DFT results

CCSD(T)//ωB97X-D3(BJ) run on the gas-phase dissociative electron attachment e⁻ + PH2(OtBu) → PH2 + OtBu⁻ (remark: not checked against measurements) finished: thermochemical reaction threshold ΔE(0 K) = 1.50 eV
rev-vdW-DF2 run on clean Ru(0001) surface, band of the C-H stretch of CH3 bonded to N (the 5th highest in wavenumber of 5 such; one mode per cell) at the reacting site after the step Hf(NMe2)4 → Hf(NMe2)3* + NMe2*, 1.0 nm² cell (remark: such values missed their lab check in r2SCAN+rVV10; the product may have lower forms) finished: harmonic frequency = 2709 cm-1
r2SCAN run on ordered Ga0.125Al0.875N (space group Cm), Na interstitial, an ordered alloy finished: dNN(Na–N) at q = +1 = 2.10 Å
CCSD(T)//ωB97X-D3(BJ) run on gaseous MoO2ClI, name: chloroiododioxomolybdenum (remark: not checked against measurements) finished: IP_vert = 10.29 eV, EA_ad = 2.70 eV
harmonic transition-state theory on optB88-vdW//rev-vdW-DF2 run on reaction W(N(CH3)2)2* → W(N(CH3)2)* + N(CH3)2* on Si-terminated tetragonal WSi2(112) (remark: the same calculation in rev-vdW-DF2 missed its lab check on barriers) finished: decadic logarithm of the forward rate coefficient in s⁻¹ at 200 °C = 10.6, decadic logarithm of the forward rate coefficient in s⁻¹ at 300 °C = 11.2, decadic logarithm of the forward rate coefficient in s⁻¹ at 400 °C = 11.7, 300 °C reverse rate constant per site at unit coverages, log10(k/s⁻¹) = 7.6
HISS run on C dangling bond back-bonded to three Si atoms near the interface of SiO2 on the polar faces of 4H-SiC (model 2), 1.0 Å into the 4H-SiC from interface 2, the C face, (000-1), of 4H-SiC against SiO2 (remark: one site in one model; one charge is only metastable; the same calculation in HSE06 failed its lab check) finished: ε(+1/0) − E_VBM, 4H-SiC = -0.24 eV
RPBE on rescaled r²SCAN geometries run on Al3Sc (space group Pm-3m), free-standing 0.71 nm thick (111) film, 3 atomic layers, with 3.5 F atoms/nm² adsorbed in an ordered layer on the top face, 300 K, current along [10-1] (remark: not checked against measurements) finished: ballistic electrical conductance per unit transverse length = 2.52 G₀/nm, Sharvin conductance per unit cross section GSh/A = 0.273 ×10¹⁵ S/m², per-area ballistic conductance ratio (G/A)/(G/A)_bulk = 0.486, conductivity relative to bulk at the same constant relaxation time = 0.269, fraction of the adsorbate-free film's ballistic conductance along the same lattice direction = 0.779
HSE06-D3(BJ)//r²SCAN+rVV10 run on methylated a-SiO2 (SiOCH model) with 2.8 Si-CH3 and 1.4 OH per nm², bis(ethylcyclopentadienyl)ruthenium adsorbed on a full inhibitor layer of (tert-butyl)(dimethylamino)dimethylsilane (bound by SiMe2(tBu)(NMe2) + H* → SiC6H15* + C2H7N; 0.7 per nm²), 1.45 nm² cell (remark: not checked against measurements; one patch of a glass that a learned potential made; the slab may have a lower form) finished: adsorption energy of the intact molecule, negative when bound = -0.92 eV
optB88-vdW//r²SCAN+rVV10 run on clean W(110) surface, reaction Hf(MeCp)2Me2 → HfC13H15* + H* + H* + CH3* (in which further bonds part too; Hf(MeCp)2Me2 = dimethylbis(methylcyclopentadienyl)hafnium), 1.13 nm² cell (remark: not checked against measurements; other bonds change too) finished: ΔE_rxn (separated reactants → adsorbed products, surface annealed) = -4.12 eV
LAK on r²SCAN geometries run on amorphous multicomponent oxide with In, Ga and Zn cations in a mole ratio of 2:3:1, O atom (neighbours Ga at 1.79 Å (which has 4 O), In at 2.09 Å (6 O); 3.47 Å from the defect) at an O vacancy (charge +2; the missing O was bonded to 1 In, 1 Ga and 1 Zn; nearest metals In at 2.8 Å, Zn at 2.9 Å, Ga at 3.1 Å, In at 3.3 Å and Ga at 3.5 Å) (remark: such values missed their lab check; a learned potential made the glass; includes a lasting rearrangement of the glass) finished: ¹⁷O quadrupole coupling constant (C_Q) = -5.19 MHz, asymmetry parameter of the nuclear quadrupole interaction = 0.65
rev-vdW-DF2 on r²SCAN+rVV10 geometries run on Pd adatom on a free-standing 1H-MoS2 monolayer with two neighbouring V_S2 column vacancies, top and bottom S missing in each (remark: not checked against measurements) finished: trans-sheet penetration energy barrier measured from the as-landed position = 2.52 eV
rev-vdW-DF2 with HSE06 band edges run on ZnO, Na-on-Zn substitution, with the pure elements as reservoirs (remark: not checked against measurements) finished: formation energy ΔEf with the Fermi level at the center of the bandgap = 1.54 eV, stable charge state q at midgap EF = -1 e
CCSD(T)//PBE0-D3(BJ) run on gas-phase reaction ZrCl3(NEtMe) → ZrHCl3 + MeN=CHMe (remark: not checked against measurements) finished: enthalpy of reaction at 298 K = 219.5 kJ/mol
ωB97M-V/C-PCM//B3LYP-D4 run on Si–O bond-breaking step in the wet etching of SiO2 (modeled by the SiF3-OSi(OH)3 cluster) by aqueous HF with acetic acid, 3 further explicit waters, etchant at 1 mol/L, its parts already together, associative path (remark: this method missed its lab check; the change with temperature is unreliable) finished: log10 of the Eyring rate constant per bond (s⁻¹) at 80 °C and 1 M preassociated etchant = 6.1
PBE0-D3(BJ) run on the gas-phase reaction In(triaz)3 → In(triaz)2 + triaz, triaz: 1,3-diisopropyltriazenido (remark: not checked against measurements) finished: bond-breaking enthalpy at 298 K = 317.2 kJ/mol, ΔrS(298 K, 1 bar) = 257 J/(mol K)
PBE0-D3(BJ)//ωB97X-D3(BJ) run on gaseous SiFClBrI, name: bromochlorofluoroiodosilane (remark: not checked against measurements) finished: EA_ad = 1.34 eV, vertical detachment energy of the anion = 2.83 eV